{"compound": "CdZn3S4", "space_group": "P-43m", "method": "HSE06+D3", "net magnetization [μB per atom]": 0.00}
{"compound": "Na5WO4N", "space_group": "Cmc21", "method": "r²SCAN+rVV10", "net magnetization [μB per atom]": 0.00}
{"compound": "Pt3ZnB", "space_group": "Cmcm, No. 63", "method": "r²SCAN", "net magnetization [μB per atom]": 0.00}
{"compound": "TaMnSi", "space_group": "P-62m, No. 189", "method": "r²SCAN", "net magnetization [μB per atom]": 0.00}
{"compound": "C15 HfCo2", "method": "r²SCAN", "net magnetization [μB per atom]": 0.68}
{"compound": "cubic antiperovskite Mg3AsN", "method": "r²SCAN", "net magnetization [μB per atom]": 0.00}
{"compound": "Y10In3Bi3", "space_group": "P-62m, No. 189", "method": "GGA-PBEsol", "net magnetization [μB per atom]": 0.00}
{"compound": "Th3Cu2Ge4", "space_group": "C2/m, No. 12", "method": "r²SCAN", "net magnetization [μB per atom]": 0.00}
{"compound": "Be2SnGeP4", "space_group": "I-4, No. 82", "method": "HSE", "net magnetization [μB per atom]": 0.00}
{"compound": "InGeTe3", "space_group": "P-31m, No. 162", "method": "HSE06+D3", "net magnetization [μB per atom]": 0.00}
{"compound": "rock salt YBi", "space_group": "Fm-3m, No. 225", "method": "r²SCAN", "net magnetization [μB per atom]": 0.00}
{"compound": "CaAs2O6", "space_group": "P42/mnm", "method": "r²SCAN", "net magnetization [μB per atom]": 0.00}
{"compound": "DyTaO4", "space_group": "P2/c", "method": "HSE", "remark": "4f moments left out", "net magnetization [μB per atom]": 0.00}
{"compound": "TlCuHfSe3", "space_group": "Cmcm, No. 63", "method": "r²SCAN", "net magnetization [μB per atom]": 0.00}
{"compound": "Li2PdO2", "space_group": "Immm, No. 71", "method": "HSE06+D3", "net magnetization [μB per atom]": 0.00}
{"compound": "La6WO12", "space_group": "R-3", "method": "r²SCAN", "net magnetization [μB per atom]": 0.00}